CdBe4Te5 in I-4m2 was studied in HSE06+D3, where its calculated lowest direct bandgap equals 2.33 eV, its calculated band gap including spin-orbit coupling equals 2.05 eV, its ρ_calc equals 5.57 g/cc and its energy relative to the most stable decomposition products equals 37 meV/atom. Ca3Zn2P4 in C2/m was studied in HSE06, where its calculated lowest direct bandgap equals 0.14 eV. MoSc2O6 in P321 was studied in HSE06, where its calculated lowest direct bandgap equals 3.78 eV and its calculated band gap including spin-orbit coupling equals 3.65 eV. BaO4 in C2/c was studied in HSE06, where its calculated lowest direct bandgap equals 0.27 eV.